Calculated properties

[ωB97M-V without VV10//ωB97X-D3(BJ)] gaseous MoCl5(py), name: pentachloro(pyridine)molybdenum (remark: not checked against measurements): mean static electronic polarizability = 28.3 Å³
[ωB97M-V without VV10//ωB97X-D3(BJ)] gaseous Mg(tBu)2, name: bis(tert-butyl)magnesium (remark: not checked against measurements): mean static electronic polarizability = 20.4 Å³
[ωB97M-V without VV10//ωB97X-D3(BJ)] gaseous Hf(CF3)(NMe2)3, name: tris(dimethylamido)(trifluoromethyl)hafnium (remark: not checked against measurements): mean static electronic polarizability = 24.0 Å³
[ωB97M-V without VV10//ωB97X-D3(BJ)] gaseous Zr(SiMe3)(OMe)3, name: trimethoxo(trimethylsilyl)zirconium (remark: not checked against measurements): mean static electronic polarizability = 25.3 Å³